{"compound": "layer of atomic H on the Mo(110) surface", "system": "hydrogen coverage 14.3 nm⁻²", "method": "rev-vdW-DF2", "remark": "this method missed its lab check on pure metals", "mean adsorption energy per H atom (H taken from gaseous ½ H2, negative if exothermic) [eV]": -0.70}
{"compound": "layer of atomic H on the Cu(111) surface", "system": "hydrogen coverage 15.8 nm⁻²", "method": "rev-vdW-DF2", "remark": "this method missed its lab check on pure metals", "mean adsorption energy per H atom (H taken from gaseous ½ H2, negative if exothermic) [eV]": -0.13}